We ran r²SCAN on Cs2InCrI3Cl3 in Fmm2 (remark: doubtful: the cell and its end members may not have kept one structure) and found that its energy of mixing from Cs2InCrCl6 and Cs2InCrI6 in the Fm-3m structure is 21.81 meV/atom.